Co2Pt3Ni4 in C2/m, #12, (1 0 0)-oriented surface, film thickness 10.4 Å by r²SCAN+rVV10 → work function Φ 4.65 eV
Ni4InSn6 in I-42m, (001) surface, 14.1 Å film by DFT-LDA → work function Φ 4.69 eV
Sc2HfCu in P4/mmm, #123, (1 1 0)-oriented surface, film thickness 4.4 Å by GGA-PBEsol → work function Φ 3.28 eV
CaZnSn in F-43m, (110) surface, 7.0 Å film by GGA-PBEsol (remark: doubtful) → work function Φ 3.86 eV
NbVMo3 in Cmcm, #63, (0 0 1)-oriented surface, film thickness 6.6 Å by r²SCAN+D3(BJ)-ATM → work function Φ 4.67 eV
PtGeSb in P21/c, #14, (0 1 0)-oriented surface, film thickness 12.9 Å by SG4 → work function Φ 4.53 eV
Ta5Fe in P4/mmm, #123, (1 1 0)-oriented surface, film thickness 4.5 Å by HISS (remark: doubtful) → work function Φ 4.70 eV
Ir2PdSi2 in P4/mbm, #127, (1 0 0)-oriented surface, film thickness 14.0 Å by GGA-PBEsol → work function Φ 5.10 eV
BaIrPtO6 in P312, (11-20) surface, 7.9 Å film by optB88-vdW (remark: doubtful) → work function Φ 5.44 eV
BaNiGe2 in R-3m, #166, (11-20)-oriented surface, film thickness 6.1 Å by HSE → work function Φ 3.11 eV
Nb4Ru5Zn in P4/mmm, #123, (1 0 1)-oriented surface, film thickness 12.3 Å by r²SCAN → work function Φ 3.90 eV
TaPd2 in Immm, #71, (0 1 0)-oriented surface, film thickness 3.8 Å by HISS → work function Φ 5.21 eV